First-principles data

crystal  space group  system  theory  electron effective mass m* [m₀]
Al₂ScN₃  P3m1  -  AM05  0.84
Rb₄PdPtC₄  C2/m  sheared by +4.5% between the [010] and [100] axes  PBE  0.34
Li₂NiP₂O₇  Imma  -  PBE  4.69
InAsO₄  P3₁21  under biaxial strain of +1.6% in the (0001) plane  PBEsol  0.38